Within GGA-PBEsol, a neutral Ce vacancy defect in Al2 Ce1 Ge2 (P3̄m1) (30-atom cell) (remark: doubtful) is found to have a mean outward shift of the defect site's first shell of neighbours of -0.091 Å and a largest shift of a host atom of 0.097 Å.
Al1 As2 Ga3 In2 Sb4 (C222) was studied in r2SCAN meta-GGA, where its formation energy equals 0.0 eV per atom.
Ga substituting for Ge in spinel GeCu2O4 (I41/amd) (1 in 4) was studied in r2SCAN meta-GGA (remark: doubtful), where its net spin moment of the cell equals 0.001 μB and its largest spin moment on one atom equals 0.610 μB.
Cd on the Ag site (next to 8 Ag and 4 Ga) in Ag6 Ga1 Sn1 (P4/mmm) (1 in 24) was studied in r2SCAN+rVV10 (remark: doubtful), where its density of states within about 0.4 eV of the Fermi level equals 0.263 states/eV per atom.